Computed values

Compound	Symmetry	System	Functional	BSE refractive index at 589 nm	measured
BaSrSnO4	Cmc21	-	G0W0+BSE	1.959	-
Lu2ScAlO6	No. 12	-	HSE06+BSE	2.075	-
orthorhombic-I HfO2	-	-1% uniaxial strain parallel to [100]	HSE06+BSE	2.227	unstrained HfO2 (phase not stated): refractive index = 1.95 (infrared)
MgCdS2	No. 115	-	HSE06+BSE	2.474	-
Al6N5P	R3	-	HSE06+BSE	2.380	-
MgLa2SiO6	No. 148	-	G0W0+BSE	2.091	-
NaAlSe2	I-42d	-1.6% uniaxial strain along [110]	HSE06+BSE	2.441	-
Nb2O5	No. 2	under 8 GPa pressure	G0W0+BSE	2.578	Nb2O5 (B, C2/c) at ambient pressure: refractive index = 2.64 (at 632.8 nm)
Sc2Ti2O7	No. 227	under 4 GPa pressure	HSE06+BSE	2.422	-
2H-CuAlO2	No. 194	ε = +2.4% along [11-20], all other strain components zero	G0W0+BSE	2.623	-
BaCa3O4	Cmmm	at 6 GPa	HSE06+BSE	2.020	-
AsH4Br	No. 129	-	HSE06+BSE	2.180	-
BaAl2GeO6	No. 148	-	HSE06+BSE	1.837	-
Y3ScBi4O12	Pm	-	HSE06+BSE	2.455	-
MgAlInSiO6	No. 146	-	HSE06+BSE	1.868	-
Zn2SiO4	No. 122	under 7.5 GPa pressure	HSE06+BSE	1.847	Zn2SiO4 (willemite, R-3) at ambient pressure: refractive index = 1.69 (at 589 nm)
cubic perovskite KNbO3	-	-	HSE06+BSE	2.614	KNbO3 (Amm2): refractive index = 2.3
tetragonal ZrO2	-	-	HSE06+BSE	2.337	ZrO2 (tetragonal, P42/nmc): refractive index = 2.05 (film, visible region, approximate)
Zn3Ga3Si2TaO14	No. 150	-	HSE06+BSE	1.946	-
Ba2ZrSnO6	No. 123	-	G0W0+BSE	2.180	-
kyanite (Al2SiO5)	No. 2	+3% uniaxial strain parallel to [010]	G0W0+BSE	1.697	unstrained Al2SiO5 (kyanite, P-1): refractive index = 1.723 (at 589 nm, mean over optical directions)
Sr2MgO2I2	No. 12	+2% (001) biaxial strain, out-of-plane dimension fixed	HSE06+BSE	2.175	-
Ca3HfSnO7	No. 107	-	G0W0+BSE	1.945	-
Ge2N2O	No. 36	+1.5% uniaxial strain parallel to [100]	HSE06+BSE	2.088	Ge2N2O (phase not stated): refractive index = 1.8 (film, GeO2 layer nitrided by long ammonia anneal)